{"formula": "the reaction Cu(hfac)(vtms)(g) + 7/2 [AlH(CH3)2]2(g) → CuAl2(s) + Al(hfac)(CH3)2(g) + 4 Al(CH3)3(g) + vtms(g) + 7/2 H2(g)", "case": "hfac: hexafluoroacetylacetonate, vtms: vinyltrimethylsilane, SiC5H12", "xc": "ωB97M(2) with measured sublimation enthalpies and rev-vdW-DF2's formation energy of the solid", "remark": "the same calculation in ωB97M-V missed its lab check", "reaction enthalpy at 298 K [eV]": 0.08}
{"formula": "amorphous In-Zn oxide (In:Zn = 2:1)", "case": "O atom (bonded to 4 In; 3.50 Å from the defect) at interstitial H (charge -1; as H on metal; nearest metals In at 1.9 Å, In at 2.0 Å, Zn at 2.5 Å, Zn at 2.8 Å and In at 3.0 Å)", "xc": "r²SCAN", "remark": "not checked against measurements; a learned potential made the glass; usually not the lowest form at this charge; without the cell's charged background, about 0.2 eV higher per unit of positive charge; with the core hole its sign may differ", "O 1s binding energy shift without final-state effects, relative to the O average in the defect-free film [eV]": 0.42, "initial-state chemical shift of the O 1s XPS binding energy from the same atom's defect-free value [eV]": -0.10}
{"formula": "H_i point defect near the interface of a-La2O3 on a-SiO2", "case": "z = 5.5 Å into a-La2O3 (z = 0 at interface 1), bonding neighbors: q = +2, 1 La + 1 O, and q = -1, 4 La", "xc": "HSE", "remark": "one site in one model; the glass itself may hold the carrier; includes a wider rearrangement of the stack; not converged with the cell's size; its depth differs with its charge; this method missed its lab check", "thermodynamic charge-state transition energy (+2/+1) measured from the valence band top of amorphous La2O3 [eV]": 0.25, "E_c − E(+2/+1), amorphous La2O3 [eV]": 4.47, "thermodynamic charge-state transition energy (+2/+1) measured from the valence band top of amorphous SiO2 [eV]": 2.40, "E_c − E(+2/+1), amorphous SiO2 [eV]": 5.07}
{"formula": "the reaction CH3NC(CH3)NCH2O* → CH3NC(CH3)NCH2* + O* on Cu(111)", "xc": "rev-vdW-DF2", "carbon-oxygen distance in the activated complex (bond being broken) [Å]": 2.30, "rigid-slab imaginary frequency at the first-order saddle point, given as a positive number [cm-1]": 92, "transition-state net Bader charge of the adsorbate [e]": -1.01, "ZPE correction to the forward barrier [eV]": -0.06}
{"formula": "wurtzite Al0.75Sc0.25N with O on 6.25% of the anion sites and compensating vacancies on 2.08% of the cation sites", "case": "(0001) film at +1% biaxial strain, one quasi-random Al35Sc12N45O3 cell, lowest unconstrained path found for polarization reversal in 48 formula units", "xc": "LDA", "remark": "not checked against measurements", "barrier height for polarization switching [meV per formula unit]": 62.1}
{"formula": "regular Al-O bond near the interface of amorphous Al2O3 on monolayer WSe2", "case": "1.8 Å into the amorphous Al2O3 from interface 1, total charge 0, reaction: among the atoms of Al-O + HF, a step that breaks Al-O and O-H and forms Al-F and O-H", "xc": "RPBE", "remark": "one path at one site in one model; may include a change elsewhere in the stack; not checked against measurements", "E_IS relative to neutral site + HF(g) [eV]": -0.53, "final-state energy relative to the isolated neutral site and gas-phase HF [eV]": 0.05}
{"formula": "interstitial F in the subsurface of Si-terminated IrSi(011)", "case": "b<a<c axes, F at 1.3 atoms per nm², lowest-energy site in the 2.15–4.3 Å depth range", "xc": "rev-vdW-DF2", "remark": "a whole plane shifted sideways, so it may depend on the slab's size", "largest shift in a host atom's position [Å]": 0.74, "lattice distortion energy of the host [eV]": 2.22}
{"formula": "ZrSi2", "sg": "Cmcm", "case": "P migration by the interstitial mechanism, at rest P takes a site of Si and pushes that atom out, in the slowest direction, along [010]", "xc": "r²SCAN+rVV10 + harmonic transition-state theory on rescaled r²SCAN geometries and vibrations", "remark": "not checked against measurements; one saddle of the network is mostly a move of host atoms, with an assumed prefactor; a lower path may have been missed; most of the impurity would be trapped at vacancies, so a measured diffusivity would be lower", "log₁₀[D(100 °C)/(m² s⁻¹)]": -43.5, "log₁₀[D(400 °C)/(m² s⁻¹)]": -27.2, "log₁₀[D(800 °C)/(m² s⁻¹)]": -19.6, "effective activation energy of diffusivity, −k_B d(ln D)/d(1/T), at 400 °C [eV]": 2.71, "log₁₀[D₀/(m² s⁻¹)] at 400 °C": -6.9}
{"formula": "zircon-type HfSiO4", "case": "silver at an interstitial site", "xc": "r²SCAN with HSE06 band edges", "remark": "a lower state may be missing; the carriers may be the host's own; a further charge may be stable", "lowest charge state that is stable [e]": -1}
{"formula": "alpha-Al2O3", "sg": "R-3c", "case": "Ge on Al's site next to Ge on Al's site, charge -1, spin 1/2, about C1 symmetry, nucleus: Ge with 6 O at 1.90 to 2.14 Å, part of the defect and with the most spin", "xc": "HSE", "remark": "this charge is never the stable one", "e²qQ/h of ⁷³Ge [MHz]": 35.8, "asymmetry parameter η": 0.21, "Voronoi atomic spin population ρ [electrons]": 0.404, "site-projected net spin of s character (PAW sphere) [electrons]": 0.399, "p contribution to the site's PAW-sphere spin magnetisation [electrons]": 0.022, "d-orbital spin population in the atom's PAW sphere [electrons]": -0.001}
{"formula": "dimerized Ge(100)-(2×1) with one terminal Ge-H bond per dimer atom", "case": "etch step (*Ge)2GeCl2 → the surface without it + GeCl2(g) (GeCl2 leaving; once the site has reacted with 1 HCl), 1.28 nm² surface cell", "xc": "RPBE//r²SCAN+rVV10", "remark": "not checked against measurements", "ΔE to the adsorbed products, before desorption [eV]": 1.11}
{"formula": "As-for-Si substitution at the (Si2O)≡Si• dangling-bond site near Al2O3 on Si(001)", "case": "0.6 Å deep in Si, interface 2, bottom Si(001)/Al2O3 interface", "xc": "r²SCAN", "remark": "one site in one model; not checked against measurements", "passivation reaction energy (negative if exothermic) exchanging atoms with grey As and Si (Fermi level at mid-gap of Si) [eV]": -0.97}
{"formula": "m-HfO2", "case": "lanthanum–lithium defect pair (La_Hf–Li_i), most favourable atomic arrangement for each defect charge", "xc": "HSE", "remark": "not checked against measurements", "relaxation volume of the defect with charge +2, electron chemical potential at the VBM [Å3]": 15.2, "relaxation volume for q = +2, E_F at the CBM [Å3]": 15.3}
{"formula": "GaN", "case": "germanium–manganese defect pair (Ge_Ga–Mn_Ga), most favourable atomic arrangement for each defect charge", "xc": "DD-r²SCAN", "remark": "not checked against measurements", "lowest eigenvalue of the elastic dipole tensor in charge state 0 (positive for lattice expansion) [eV]": 3.4, "middle principal value of the elastic dipole tensor P_ij at q = 0 (positive = expands the crystal) [eV]": 3.7, "largest principal value of the elastic dipole tensor in charge state 0 (positive for lattice expansion) [eV]": 4.9}
{"formula": "MgZn3Se4", "sg": "P-43m", "case": "nitrogen at the selenium position, ordered phase of the alloy", "xc": "DD-RSH-CAM", "remark": "a lower state may be missing; a further charge may be stable; this method missed its lab check", "lowest charge state that is stable [e]": -1}
{"formula": "Mo(C6H6)(CO)3* on NH-precovered Mo(110), 9.1 NH nm⁻²", "case": "surface cell area 1.75 nm²", "xc": "RPBE//rev-vdW-DF2", "remark": "the same calculation in rev-vdW-DF2 missed its lab check on clean surfaces; the layer rearranges into a lower form than its reference; it may split as it lands", "ΔΔE_ads vs. clean surface (positive = weaker binding) [eV]": 2.05}
{"formula": "monoclinic HfO2, space group P21/c, doped with scandium (12.5% of cation sites) and containing 3.12% compensating oxygen vacancies", "case": "lattice-matched to the polar phase's (001) plane under +2% biaxial strain, own minimum-energy orientation, cation disorder from a single Hf28Sc4O62 SQS", "xc": "HSE06 on r²SCAN+rVV10 geometries", "remark": "not checked against measurements", "theoretical band gap (counting any defect levels) [eV]": 5.06}
{"formula": "wurtzite ZnO", "sg": "P63mc", "case": "Sn on Zn's site next to a vacancy of Zn, in its lowest form at each charge", "xc": "HSE", "remark": "not checked against measurements", "(2+/1+) charge transition level above the VBM [eV]": 0.11, "pressure coefficient of the (+2/+1) transition level relative to the valence band maximum [meV/GPa]": -14, "pressure dependence of the (+2/+1) level depth below E_C, d(E_C − E_T)/dP [meV/GPa]": 30}
{"formula": "amorphous Ga-Zn-O with Ga:Zn = 1:2", "case": "Zn atom (bonded to 4 O; 3.69 Å from the defect) at interstitial H (charge -1; as H on metal; nearest metals Ga at 1.5 Å, Ga at 2.6 Å, Zn at 2.9 Å, Zn at 3.0 Å and Ga at 3.1 Å)", "xc": "r²SCAN", "remark": "not checked against measurements; a learned potential made the glass; usually not the lowest form at this charge; includes a lasting rearrangement of the glass; without the cell's charged background, about 0.2 eV higher per unit of positive charge; with the core hole its sign may differ", "Zn 1s binding energy shift without final-state effects, relative to the Zn average in the defect-free film [eV]": -0.16, "initial-state chemical shift of the Zn 1s XPS binding energy from the same atom's defect-free value [eV]": -0.07}
{"formula": "the aqueous cleavage of the Si-N bond of Si(NH2)3-N(SiH3)2 (a cluster model of silicon nitride) by HF with H3PO4", "case": "3 further explicit waters, etchant at 1 mol/L, its parts already together, associative path", "xc": "PBE0-D3(BJ)/SMD//B3LYP-D4", "remark": "this method missed its lab check; probably overstates the barrier, as another protonated group would leave first; rough, as its top isn't a saddle; ωB97M-V's Si-N barriers are far below those from measured etch rates", "free energy of activation ΔG_act (25 °C, max. rise from reactants or any prior minimum) [kJ/mol]": 112.7, "log₁₀(k_TST/s⁻¹) per bond (25 °C, [preassociated etchant] = 1 M)": -7.0}
{"formula": "V_O near the SiO2/Si(001) interface, model 3", "case": "a-SiO2 side, 5.6 Å from interface 1, site with 2 Si nearest neighbors", "xc": "r²SCAN", "remark": "one site in one model; one charge is only metastable; includes a wider rearrangement of the stack; not converged with the cell's size; the same calculation in HSE06 missed its lab check", "energy of the +2/+1 charge transition level above the valence-band maximum of silicon [eV]": 0.90, "energy of the +2/0 charge transition level above the valence-band maximum of silicon [eV]": -0.53}
{"formula": "HCOOH* → HCOO* + H*, Ru(0001), 1.9 chd nm⁻² precoverage", "case": "1.59 nm² cell, chd: 1,3-cyclohexadiene", "xc": "RPBE//rev-vdW-DF2", "remark": "the clean surface's cell may differ in width", "difference in gas-referenced transition-state energy between the covered and clean surfaces (covered − clean) [eV]": 0.13}
{"formula": "Ta", "sg": "Im-3m", "case": "S trapped at a vacancy, S next to 5 Ta, including the vacancy's formation, S taken from S2 gas", "xc": "r²SCAN+rVV10 on rescaled r²SCAN geometries", "remark": "not checked against measurements", "E_sol (no ZPE) [eV]": -0.69, "heat of solution with the ZPE correction calculated in r2SCAN [eV]": -0.67}
{"formula": "amorphous Ga2O3", "case": "O atom (bonded to 3 Ga at 1.85 to 1.86 Å), defect-free quenched configuration #7", "xc": "LAK on r²SCAN geometries", "remark": "such values missed their lab check; a learned potential made the glass", "C_Q (e²qQ/h) of ¹⁷O [MHz]": 3.39}